First-principles data

At the r2SCAN level, Zn on Nb's site in B-Nb2O5 [C2/c] shows a closest zinc–oxygen distance, charge state -3 of 1.96 Å and a Zn displacement from the ideal lattice site, charge state -3 of 0.07 Å.